bare W(110), reaction Ta(NMe2)5 → Ta(NMe2)4* + NMe2* (Ta(NMe2)5 = pentakis(dimethylamido)tantalum) at a full inhibitor layer of bis(dimethylamino)dimethylsilane (bound by SiMe2(NMe2)2 → SiC4H12N* + C2H6N*; 1.3 per nm²), 1.48 nm² cell | r2SCAN+rVV10 (remark: the inhibitors move aside, over an unknown barrier) | q_Bader of the reacting W atom at the transition state 0.26 e | q_Bader of the reacting Ta atom at the transition state 2.49 e | q_Bader of the reacting N atom at the transition state -1.17 e